Calculated properties

A Zn atom (bonded to 4 O; 2.89 Å from the defect) at an O vacancy (charge 0; the missing O was bonded to 2 In and 2 Zn; nearest metals Zn at 1.5 Å, Zn at 1.6 Å, In at 2.3 Å, In at 2.6 Å and Zn at 2.9 Å) in a-InZnO (In:Zn = 1:2) was studied in r²SCAN (remark: not checked against measurements; a learned potential made the glass; with the core hole its sign may differ), where its ΔE_B(Zn 1s, initial state) with respect to the pristine-film Zn average equals 0.66 eV and its initial-state Zn 1s core-level binding energy shift relative to the same atom in the defect-free structure equals 0.12 eV.